Simulation summary

Crystal, System, Theory, Remark, Change in the mean binding-energy difference O 1s less In 3d (relative to crystalline In2O3) [eV], Change in the mean binding-energy difference O 1s less Ga 2p (relative to crystalline β-Ga2O3) [eV], Change in the mean binding-energy difference O 1s less Zn 2p (relative to crystalline ZnO) [eV]
amorphous In-Ga-Zn oxide (In:Ga:Zn = 3:1:2), "defect-free, quenched sample 6", r2SCAN ΔSCF, such values missed their lab check; a learned potential made the glass, -0.05, -0.36, -0.39
low-density a-InGaZnO4 (ρ = 5.24 g/cm³), "defect-free, quenched sample 6", HSE06 ΔSCF on r2SCAN geometries, such values missed their lab check; a learned potential made the glass, 0.17, -0.20, -0.38